Simulation summary

- La5GaTe4 (I4/m): r²SCAN+rVV10 states at Fermi level with spin-orbit coupling 0.44 per eV per atom